{"compound": "Pr2MgSb4", "space_group": "P-4m2", "system": "(110) facet", "method": "r²SCAN+rVV10", "work function φ [eV]": 4.4}
{"compound": "SrAuGa", "space_group": "Imm2", "system": "(010) facet", "method": "r²SCAN+rVV10", "work function φ [eV]": 2.4}
{"compound": "Sb3Te4", "space_group": "R-3m", "system": "(0001) facet", "method": "r²SCAN+D4", "work function φ [eV]": 4.3}
{"compound": "Ti3Bi2", "space_group": "R-3m", "system": "(02-21) facet", "method": "DFT-r2SCAN", "work function φ [eV]": 4.2}
{"compound": "BiInO2", "space_group": "P63/mmc", "system": "(10-11) surface", "method": "r²SCAN+rVV10", "work function φ [eV]": 4.5}
{"compound": "YPt2Al", "space_group": "P63/mmc", "system": "(10-13) facet", "method": "DFT-r2SCAN", "work function φ [eV]": 3.9}
{"compound": "La6As5Se", "space_group": "C2/m", "system": "(131) facet", "method": "DFT-PBEsol", "work function φ [eV]": 3.3}
{"compound": "Sr7Pb3N2", "space_group": "I4/mmm", "system": "(001) facet", "method": "DFT-r2SCAN", "work function φ [eV]": 3.3}
{"compound": "ErFeIr", "space_group": "Imma", "system": "(103) facet", "method": "DFT-r2SCAN", "work function φ [eV]": 3.6}
{"compound": "Ba3YMg4", "space_group": "P4/mmm", "system": "(110) surface", "method": "DFT-r2SCAN", "work function φ [eV]": 2.8}
{"compound": "SrPtSi2", "space_group": "Cmcm", "system": "(131) facet", "method": "r²SCAN+rVV10", "work function φ [eV]": 3.6}
{"compound": "NiAuBi2", "space_group": "P-3m1", "system": "(01-11) facet, spin-restricted", "method": "r²SCAN+rVV10", "work function φ [eV]": 4.5}
{"compound": "Sc5AsSe4", "space_group": "Immm", "system": "(105) facet", "method": "DFT-r2SCAN", "work function φ [eV]": 3.1}
{"compound": "Sc3Ir2In3", "space_group": "P-62m", "system": "(10-10) facet", "method": "r²SCAN+rVV10", "work function φ [eV]": 4.0}
{"compound": "Y3GaN2", "space_group": "P63/mmc", "system": "(10-10) facet", "method": "DFT (LDA)", "work function φ [eV]": 2.9}
{"compound": "hexagonal FeGe", "space_group": "P6/mmm", "system": "(10-10) surface", "method": "DFT-r2SCAN", "work function φ [eV]": 4.5}